Computed values

Q: What does a learned potential, on a structure that it relaxed and DFT didn't give for Ti₃Sn (Cmcm, no. 63) (partner: MgO(001))?
A: The work of adhesion at the interface with MgO(001) by machine-learned force field (MLFF-optimised geometry, not DFT-optimised) is 0.62 J/m^2.